Simulation summary

With r2SCAN shifted to the HSE06 gap, we obtain for orthorhombic K3LaB2O6 (space group Pnnm) an optical absorption edge at 1 μm⁻¹ (direct transitions only) of 6.01 eV, a theoretical onset–gap separation (E_onset − E_gap) of 1.32 eV, an optical absorption edge at 10 μm⁻¹ (direct transitions only) of 6.82 eV, an α at 589 nm (direct transitions only) of 0.00 per μm and an ideal PCE at 0.5 μm absorber thickness (direct transitions only) of 0.0 %.